Computed values

hexagonal Y<sub>3</sub>Pt<sub>2</sub>AgIn<sub>3</sub> (space group No. 189) was studied in r²SCAN, where its average volume per atom equals 22.0 Å³ per atom. Within GGA-PBEsol, a neutral missing Al atom (site 1 of 2) in monoclinic Ga<sub>2</sub>AlP<sub>3</sub> (space group No. 8) (36 atoms/cell) (remark: doubtful: the moment doesn't fit the electron count, so bands are partly filled on this k-mesh) is found to have a total spin moment m<sub>s</sub> of the cell of 1.25 μB and a largest on-site spin moment of 0.212 μB. Within SevenNet-l3i5 (machine-learned potential), monoclinic Tl<sub>4</sub>Cr<sub>2</sub>F<sub>2</sub>I<sub>5</sub>Cl (space group No. 12) is found to have an average volume per atom of 31.5 Å³ per atom. Within r2SCAN+SOC, the (010) surface plane of orthorhombic YTaN<sub>2</sub> (space group No. 62) (thickness t = 8.0 Å) is found to have a mean density of states in a window of roughly ±0.2 eV centred on E<sub>F</sub> of 0.356 states/eV per atom. The (100) surface of Au2Cu2SnSb (space group I4mm) (6.2 Å film) was studied in r2SCAN+D3(BJ)-ATM+SOC (remark: doubtful), where its mean density of states in a window of roughly ±0.2 eV centred on E<sub>F</sub> equals 0.358 states/eV per atom. Within GGA-PBEsol, a (10-10)-oriented film of Mg<sub>6</sub>La<sub>2</sub>Ge<sub>3</sub> (slab thickness of about 7 Å, indexed in the ordered cell, Ge atoms nearest the surface replaced with Pb) is found to have a work function of 3.80 eV. SrCdCr2O8 (space group I-4m2) was studied in DD-RSH-CAM, where its computed band gap E<sub>g</sub> equals 5.69 eV. Within OFR2, Re substituting for Ge in beta-molybdenum digermanide (1 in every 18 substituted) (remark: doubtful: it includes the strain energy of another functional's geometry) is found to have a substitution energy of 2.76 eV. Na substituting for Nb in cubic perovskite BaNbO3 (space group Pm-3m) (1 in 8) was studied in PBEsol+DMFT, where its largest persistent d-electron local moment in the paramagnet equals 0.183 μB and its maximum instantaneous local moment of a d shell equals 1.434 μB. triclinic Ga<sub>2</sub>Al<sub>9</sub>InP<sub>6</sub>Sb<sub>6</sub> (space group No. 1) (near configuration) was studied in HISS (remark: doubtful: it includes the strain energy of another functional's geometry), where its energy of the pair relative to the two isolated defects equals 0.034 eV. Within HSE, the (100) surface plane of tetragonal ZrCoBC (space group No. 129) (thickness t = 5.0 Å) is found to have a mean density of states in a window of roughly ±0.2 eV centred on E<sub>F</sub> of 0.395 states/eV per atom. Within HSE, a neutral missing N atom in trigonal Ti<sub>6</sub>N (space group No. 162) (supercell size: 28 atoms, chemical potential limit: N-rich) (remark: doubtful: it includes the strain energy of another functional's geometry) is found to have an E<sub>form</sub> of 4.34 eV.